Calculated properties

* NaAlC (P4/nmm): the learned potential PET-MAD, at its own relaxed structure and not DFT's equilibrium volume V0 from a machine-learned potential 13.50 A^3/atom, formation energy predicted by a machine-learning potential 0.056 eV atom⁻¹, ΔE above competing phases (ML potential) 177 meV per atom